Simulation summary

## CsAc2F7 [Cmmm]
r²SCAN results
ΔE(VB1–VB2): 0.02 eV